Simulation summary

Crystal & Symmetry & Method & Result \\
\hline
tetragonal K$_2$NaOF & P4/nmm & an optimally tuned hybrid & calculated bandgap 5.05 eV \\
monoclinic V$_4$O$_7$(OH) & Pm & PBEsol, at 300 K with vibrations & vibrationally corrected PBEsol equilibrium volume at 300 K 9.22 A^3/atom \\